Crystal; Case; Theory; Remark; Energy change on moving the solute from its most stable bulk Cu site to the most stable segregation site (negative if bound) [eV]
S at the Σ11 (113)[1-10] symmetric tilt grain boundary in fcc Cu; 1.18 solute atoms per nm²; RPBE; the same calculation in r2SCAN missed its lab check; -0.30